| Formula | Space group | Method | Bare Drude plasma energy [eV] | Lowest unscreened intraband plasma energy over electric-field directions [eV] | Energy of the lowest plasmon mode [eV] | Negative of the ratio of the real to the imaginary part of the permittivity at 633 nm | Solar absorptance α_s (opaque) [%] | Luminous transmittance T_lum for a 10 nm thin film [%] |
|---|---|---|---|---|---|---|---|---|
| V4C2AsS | P-6m2 | r2SCAN | 3.89 | 3.59 | 23.65 | 0.12 | 41 | 28 |